DFT results

compound	space group	functional	threshold energy for direct absorption of 1 per micrometer [eV]	calculated absorption onset relative to the band gap [eV]	threshold energy for direct absorption of 10 per micrometer [eV]	coefficient of direct absorption for 589 nm light [per μm]	limiting efficiency of a 0.5-micrometre-thick solar cell based on the direct absorption spectrum [%]
C16H22N2O20P4Zn3	P-1	r²SCAN+rVV10 shifted to the HSE06 gap	4.34	0.03	5.03	0.00	0.0
C12H15F3N4O2Sn	P-1, No. 2	r²SCAN+rVV10 shifted to the HSE06 gap	5.35	0.06	5.67	0.00	0.0
BaVF4	Cmcm, No. 63	r²SCAN+U shifted to the HSE06 gap	4.59	1.04	9.14	0.00	0.0
Li2CuInF8	Cmmm, No. 65	r²SCAN shifted to the HSE06 gap	3.96	0.37	4.14	0.00	0.2
CaMgHgF6	P42nm, No. 102	r²SCAN shifted to the HSE06 gap	5.55	0.55	6.53	0.00	0.0
CsCoScCl6	C2	r²SCAN+U+rVV10 shifted to the HSE06 gap	4.63	0.16	5.32	0.00	0.0
AcI3	P63/m	r²SCAN+rVV10 shifted to the HSE06 gap	4.23	0.51	4.74	0.00	0.0
RbNa2BO3	Pmmn, No. 59	r²SCAN shifted to the HSE06 gap	5.83	0.98	7.30	0.00	0.0
Sr4Rh2ZrO9	P321, No. 150	r²SCAN shifted to the HSE06 gap	3.92	0.05	4.18	0.00	0.1
olivine-type MgMnGeO4	-	r²SCAN+U shifted to the HSE06 gap	3.97	0.58	5.68	0.00	0.5
TlMgAlCl6	P312	r²SCAN shifted to the HSE06 gap+SOC	4.94	0.06	5.22	0.00	0.0
Ba3HfZr2O9	P-3m1, No. 164	r²SCAN shifted to the HSE06 gap	5.10	0.27	5.68	0.00	0.0